Simulation summary

With PBEsol, we obtain for FeGa4 (Im-3m, cubic) (remark: doubtful) a density of 6.697 g/cm³, a mean distance to the nearest neighbour of 2.380 Å, a lattice constant a of 5.496 Å and a mean distance from the Fe site to its 8 nearest neighbours of 2.380 Å.

With r²SCAN, we obtain for LaPb2TaO6 (Fm-3m) a density of 8.611 g/cm³, a mean distance to the nearest neighbour of 2.230 Å, a lattice constant a of 8.619 Å and a mean distance from the La site to its 6 nearest neighbours of 2.329 Å.

Calculations on Sn2TaGeO8 (Pmm2) with PBEsol yield a density of 7.731 g/cm³, a mean distance to the nearest neighbour of 1.989 Å, a lattice constant a of 3.487 Å, a lattice constant b of 3.544 Å, a lattice constant c of 10.76 Å and a mean distance from the Sn site to its 4 nearest neighbours of 2.032 Å.

Calculations on AgCu2Ti3 (Pmmn, orthorhombic) with LDA yield a density of 7.369 g/cm³, a mean distance to the nearest neighbour of 2.567 Å, a lattice constant a of 3.095 Å, a lattice constant b of 9.283 Å, a lattice constant c of 5.937 Å and a mean distance from the Ag site to its 13 nearest neighbours of 2.784 Å.

Calculations on CsLiWO4 (F-43m) with PBE yield a density of 4.117 g/cm³, a mean distance to the nearest neighbour of 2.059 Å, a lattice constant a of 8.552 Å and a mean distance from the W site to its 4 nearest neighbours of 1.789 Å.

Calculations on Co4GePt (P-6m2, hexagonal) with PBE yield a density of 11.16 g/cm³, a mean distance to the nearest neighbour of 2.416 Å, a lattice constant a of 4.125 Å, a lattice constant c of 5.086 Å and a mean distance from the Pt site to its 11 nearest neighbours of 2.577 Å.

With PBEsol, we obtain for Eu2SrP2O8 (R-3m) a density of 5.952 g/cm³, a mean distance to the nearest neighbour of 1.761 Å, a lattice constant a of 5.353 Å, a lattice constant c of 19.61 Å and a mean distance from the Eu site to its 10 nearest neighbours of 2.667 Å.

With PBE+D3(BJ), we obtain for tantalum ditelluride (P6_3/mmc, hexagonal) a density of 9.364 g/cm³, a mean distance to the nearest neighbour of 2.790 Å, a lattice constant a of 3.625 Å, a lattice constant c of 13.60 Å and a shortest distance from Ta to another atom of 2.790 Å. Experimentally, TaTe2 (monoclinic, C2/m) has a density of 9.4 g/cm³ (298 K).